Computed values

Formula; Case; Theory; Surface energy [J/m^2]
Heusler ScPd₂Sn; (110)-oriented surface, 9.2 Å thick film; r2SCAN; 1.2